anatase-type ZrO2 in I4_1/amd, #141, +3% biaxial strain in (001), no Poisson relaxation by rigid-ion Morse (force field) → E(ε) − E(0) 43.09 meV/atom, mean in-plane stress σ_∥ (positive = tensile) 14.71 GPa
tetragonal BaRhAgIn2 in I4mm, #107 by SevenNet-0 (machine-learned potential) (remark: doubtful: it relaxed to a cell whose proportions differ from the given one's by over 8%) → C44 14.01 GPa, Poisson's ratio (Voigt–Reuss–Hill average) 0.383, isotropic aggregate V_P 3.131 km s⁻¹, transverse sound velocity v_t of the polycrystalline aggregate 1.366 km s⁻¹, θ_D from the mean sound velocity 153.6 K